{"compound": "gas-phase dissociation Ga(OEt)2 → Ga(OEt) + OEt", "method": "CCSD(T)//ωB97X-D3(BJ)", "remark": "not checked against measurements; a structure keeps a stray imaginary mode", "BDE(0 K) [eV]": 1.57}
{"compound": "I atom loss from gaseous GeBr2I2 to form GeBr2I", "method": "PBE0-D3(BJ)//ωB97X-D3(BJ)", "remark": "not checked against measurements", "BDE(0 K) [eV]": 2.36}
{"compound": "Mg(NH2)(g) dissociating to Mg(g) and NH2(g)", "method": "ωB97M-V//ωB97X-D3(BJ)", "remark": "not checked against measurements", "BDE(0 K) [eV]": 1.73}
{"compound": "the gas-phase dissociation Pb(OH)3 → Pb(OH)2 + OH", "method": "r2SCAN-D4//ωB97X-D3(BJ)", "remark": "not checked against measurements", "BDE(0 K) [eV]": 1.09}